Simulation summary

Ge<sub>5</sub>Si<sub>11</sub> (space group Pm), V<sub>Si</sub><sup>×</sup> center (site 1 of 11), 32-atom host supercell, Si-rich regime by PBEsol => energy of formation 2.38 eV
Sn<sub>4</sub>S<sub>5</sub>Se<sub>3</sub> (space group P1), S<sub>i</sub><sup>×</sup> center, 24-atom cell, chemical potentials of the pure elements by r2SCAN+rVV10 (remark: doubtful: it includes the strain energy of another functional's geometry) => energy of formation 1.99 eV
rutile iridium(IV) oxide, O<sub>i</sub><sup>×</sup> center, 24-atom host supercell, O-rich regime by LDA (remark: doubtful: it includes the strain energy of another functional's geometry) => energy of formation 2.27 eV
cobalt monoaluminide (CoAl) (space group P2<sub>1</sub>3), Co<sub>Al</sub><sup>×</sup> center, 32-atom host supercell, Al-rich regime by r2SCAN (remark: doubtful: it includes the strain energy of another functional's geometry) => energy of formation 1.39 eV